[PET-MAD-S 1.6 (machine-learned potential)] ordered In0.5Ga0.5N [Pmc2_1]: average volume per atom = 13.3 Å^3/atom
[r²SCAN+SOC] ordered Ba0.25Sr0.75InN [I4mm]: average volume per atom = 21.6 Å^3/atom
[DFT-PBEsol] zirconium antimonide (Zr2Sb) [I4/mmm]: D(E) averaged from about 0.4 eV below to about 0.4 eV above E_F = 0.684 states/eV per atom
[DFT-r2SCAN] intermetallic La6InAgZn4 [I4/mmm], uniaxial strain ε = +1.2% along [001]: lattice constant a = 5.337 angstrom, lattice parameter c = 23.19 angstrom, density ρ = 6.624 g/cm^3, ⟨d_NN⟩ = 3.268 angstrom, shortest Ag–neighbor distance in the first coordination shell = 3.389 angstrom, longest Ag–neighbour distance in the first coordination sphere = 3.942 angstrom